With r²SCAN, we obtain for HfFeCu2 in P1 (remark: the magnetic order is undecided) a largest atomic moment of 2.42 μB and a size of the spin polarisation at Fermi level of 5 %.
Calculations on Ti2Sr2AsF5 in Fmm2, No. 42 with r2SCAN+U yield a largest atomic moment of 1.17 μB, a magnetisation of 0.00 T and a lead of parallel spins over the best other order of -144 meV per magnetic atom.
With r2SCAN+U+rVV10, we obtain for Co3TeO5 in P-1, No. 2 a largest atomic moment of 2.57 μB, a magnetisation of 0.00 T and a lead of parallel spins over the best other order of -33 meV per magnetic atom.
Calculations on Ir2BaO5 in P-1, No. 2 with r2SCANh (remark: the magnetic order is undecided) yield a largest atomic moment of 0.75 μB and a magnetisation of 0.00 T.
With r²SCAN, we obtain for WTi2CoN5 in Cm, No. 8 a largest atomic moment of 1.90 μB, a magnetisation of 0.00 T and a lead of parallel spins over the best other order of -22 meV per magnetic atom.
With r2SCAN+U, we obtain for V2SiO4 in Fd-3m, No. 227 a largest atomic moment of 2.14 μB, a magnetisation of 0.00 T and a lead of parallel spins over the best other order of -349.8 meV per magnetic atom.
With r²SCAN, we obtain for In6Nb3Si in P-421m, No. 113 (remark: the magnetic order is undecided) a largest atomic moment of 0.06 μB, a magnetisation of 0.00 T, a size of the spin polarisation at Fermi level of 2 % and a lead of parallel spins over the best other order of 0.0 meV per magnetic atom.
Calculations on CuFeAsI in P21/c, No. 14 with r2SCAN+rVV10 yield a largest atomic moment of 2.65 μB, a magnetisation of 0.00 T, a size of the spin polarisation at Fermi level of 0.00 % and a lead of parallel spins over the best other order of -121 meV per magnetic atom.
Calculations on IrSn2O6 in P42/mnm, No. 136 with r2SCAN+rVV10 (remark: the magnetic order is undecided) yield a largest atomic moment of 0.47 μB, a magnetisation of 0.00 T and a lead of parallel spins over the best other order of -1 meV per magnetic atom.
With r2SCAN+rVV10, we obtain for VCu3S3 in Cmm2, No. 35 a largest atomic moment of 1.33 μB, a magnetisation of 0.01 T and a size of the spin polarisation at Fermi level of 22 %.
Calculations on VGaO2 in R-3m, No. 166 with r²SCAN yield a largest atomic moment of 1.34 μB, a magnetisation of 0.00 T, a size of the spin polarisation at Fermi level of 0.00 % and a lead of parallel spins over the best other order of -26 meV per magnetic atom.
With r2SCAN+rVV10, we obtain for BiIr2O7 in Imm2 (remark: the magnetic order is undecided) a largest atomic moment of 0.14 μB, a magnetisation of 0.05 T, a size of the spin polarisation at Fermi level of 36 % and a lead of parallel spins over the best other order of 1 meV per magnetic atom.